Simulation summary

* gaseous GeMe3(OCH2CF3)⁺, doublet, cation of: trimethyl(2,2,2-trifluoroethoxy)germane: ωB97X-D3(BJ) largest C-Ge-O angle 117 degrees